{"formula": "tetragonal manganese copper nitride Mn₂Cu₂N", "sg": "#123", "xc": "optB86b-vdW", "magnetization M [μ_B/atom]": 1.35}
{"formula": "orthorhombic V₃SiC", "sg": "#62", "xc": "PBEsol", "average DOS within approximately ±0.4 eV of the Fermi level [states/eV per atom]": 0.627, "Voigt–Reuss–Hill shear modulus [GPa]": 140.0, "isotropic Young's modulus in the Voigt–Reuss–Hill (VRH) scheme [GPa]": 348.7, "polycrystalline Poisson's ratio ν (Hill average)": 0.245, "polycrystalline longitudinal elastic wave velocity v_l [km/s]": 8.526, "aggregate shear-wave velocity V_S [km/s]": 4.953}
{"formula": "triclinic ordered CdS₀.₅Se₀.₅", "sg": "#2", "xc": "HSE06", "calculated width of the largest electronic gap close to E_F [eV]": 0.650, "calculated E_LUMO − E_HOMO [eV]": 0.650}
{"formula": "rhombohedral strontium titanium fluoride SrTiF₆", "sg": "#166", "xc": "HSE06", "calculated band gap E_g [eV]": 6.69}
{"formula": "rhombohedral Ba-Pb compound BaPb₃", "sg": "#166", "case": "(0001) surface plane, 22.9 Å film", "xc": "LDA", "electron work function [eV]": 3.37}
{"formula": "cubic Mg-Cu-Bi compound MgCu₄Bi", "sg": "#216", "case": "Mn substituting for Cu, 1 in 16", "xc": "HSE06", "remark": "doubtful", "average DOS within approximately ±0.4 eV of the Fermi level [states/eV per atom]": 0.294}
{"formula": "trigonal barium scandium iridium oxide BaScIrO₆", "sg": "#149", "case": "(112̄0) surface plane, 5.3 Å film", "xc": "r2SCAN", "specific surface energy [J m-2]": 0.70}
{"formula": "trigonal tantalum aluminum silicide TaAlSi", "sg": "#153", "xc": "r2SCAN", "volume [Å^3/atom]": 15.4}
{"formula": "monoclinic tungsten aluminum oxide WAlO₄", "sg": "#12", "case": "Hf substituting for Al, 1 in 6", "xc": "r2SCAN", "remark": "doubtful: the cell's symmetry or starting geometry may have kept it from a lower structure", "net spin magnetic moment per cell [μB]": 1, "highest spin moment of any atom [μB]": 0.522}
{"formula": "TiSiO4", "sg": "P63mc", "xc": "r2SCAN", "volume [Å^3/atom]": 20.5}
{"formula": "hexagonal barium copper antimonide BaCuSb", "sg": "#194", "case": "(112̄0) surface plane, 4.5 Å film", "xc": "HSE06", "conduction band minimum below the vacuum level [eV]": 2.15}
{"formula": "monoclinic niobium vanadium nitride Nb₃V₂N₅", "sg": "#8", "xc": "AM05", "average DOS within approximately ±0.4 eV of the Fermi level [states/eV per atom]": 0.220}
{"formula": "monoclinic sodium lithium zinc oxide NaLiZnO₂", "sg": "#12", "case": "(100) surface plane, 10.5 Å film", "xc": "r2SCAN", "calculated lowest direct bandgap [eV]": 2.327}
{"formula": "InGa5Te4S2", "sg": "Cm", "case": "sheet, 1 layer", "xc": "HSE06+D3(BJ)", "remark": "doubtful", "ionization potential (IP) [eV]": 5.80}
{"formula": "MgNi2P2", "sg": "I4/mmm", "case": "(100) surface, 7.6 Å film", "xc": "HSE06", "average DOS within approximately ±0.2 eV of the Fermi level [states/eV per atom]": 0.321}
{"formula": "cubic Mg-Rh-Cu-Sn compound MgRhCuSn", "sg": "#216", "case": "(110) surface plane, 4.4 Å film", "xc": "r2SCAN+SOC", "electron work function [eV]": 3.73}
{"formula": "monoclinic ordered BeSnP₁.₅As₀.₅", "sg": "#5", "case": "In substituting for Sn, 1 in 8", "xc": "r2SCAN", "calculated width of the largest electronic gap close to E_F [eV]": 1.010, "calculated E_LUMO − E_HOMO [eV]": 0.000}
{"formula": "triclinic cadmium mercury zinc selenide CdHgZnSe₃", "sg": "#1", "xc": "r2SCAN0", "calculated width of the largest electronic gap close to E_F [eV]": 1.961, "calculated E_LUMO − E_HOMO [eV]": 1.961}
{"formula": "monoclinic Zr-Sc-Ir-Co compound ZrSc₂Ir₆Co₃", "sg": "#12", "xc": "LDA", "remark": "doubtful: it includes the strain energy of another functional's geometry", "formation energy [eV/atom]": -0.45}
{"formula": "K2NiF4-type Ca₂SiO₄", "case": "Sc substituting for Ca, 1 in 18", "xc": "HSE06", "calculated width of the largest electronic gap close to E_F [eV]": 4.447, "calculated E_LUMO − E_HOMO [eV]": 1.510, "net spin magnetic moment per cell [μB]": 1, "highest spin moment of any atom [μB]": 0.580}
{"formula": "Ti2NbCN2", "sg": "I4mm", "case": "(100) surface, 6.1 Å film", "xc": "r2SCAN", "average DOS within approximately ±0.2 eV of the Fermi level [states/eV per atom]": 0.520}
{"formula": "monoclinic V-Cu-Ga compound V₂CuGa", "sg": "#11", "case": "(001) surface plane, 8.3 Å film", "xc": "r2SCAN+SOC", "remark": "doubtful: it includes the strain energy of another functional's geometry", "specific surface energy [J m-2]": 1.27}
{"formula": "trigonal LiLuSTe", "sg": "#156", "case": "Cl substituting for Te, 1 in 9", "xc": "SCAN+rVV10", "remark": "doubtful: the moment doesn't fit the electron count, so bands are partly filled on this k-mesh", "net spin magnetic moment per cell [μB]": 0.749, "highest spin moment of any atom [μB]": 0.048}
{"formula": "orthorhombic tungsten titanium molybdenum silicide W₂TiMoSi₄", "sg": "#25", "xc": "r2SCAN", "a-axis length [angstrom]": 3.147, "b-axis lattice constant [angstrom]": 7.398, "c-axis lattice parameter [angstrom]": 10.14}